Crystal  Symmetry  Functional  Remark  Result  experimental value
tetragonal V4InAl  P4/mmm, #123  r2SCAN  The state that began with all its spins parallel has lost its moments, and lies 11 meV per spin above this order in r2SCAN, which is far less than parallel spins do in the model. So its spins don't follow the model, and none of these values can be relied on  Curie Weiss temperature -130 K  -
ZnV2O4  Cm  r2SCAN  -  Curie Weiss temperature -71 K  ZnV2O4 (spinel, Fd-3m): Curie-Weiss temperature = -850 K (approximate, Curie-Weiss fit)
trigonal Cr4V2O9  P-3c1, #165  r2SCAN  -  Curie Weiss temperature -135 K  -
tetragonal BaLaFe2O6  P4/mmm, #123  r2SCAN  -  Curie Weiss temperature -37 K  -
hexagonal Sc6Bi2As  P-62m, #189  r2SCAN  -  Curie Weiss temperature -92 K  -
orthorhombic TiCoPt  Cmcm, #63  r2SCAN  -  Curie Weiss temperature 111 K  -
Hf2Sb  I4/mmm  r2SCAN  -  Curie Weiss temperature 58 K; fastest magnon speed 53 km/s  -
tetragonal EuAu2Si2  I4/mmm, #139  r²SCAN+U  -  Curie Weiss temperature -39 K  Curie-Weiss temperature = -5 K
monoclinic europium diiodide  P2_1/c, #14  r²SCAN+U  -  Curie Weiss temperature 0.63 K  Curie-Weiss temperature = 5 K (monoclinic)
tetragonal CaEuH2Br2  P4mm, #99  r²SCAN+U  -  Curie Weiss temperature -0.012 K  -
tetragonal Fe3AuAl4  P4/mmm, #123  r2SCAN  -  Curie Weiss temperature -261 K  -
orthorhombic MgZnRhO4  Imma, #74  r2SCAN  -  Curie Weiss temperature 0.052 K  -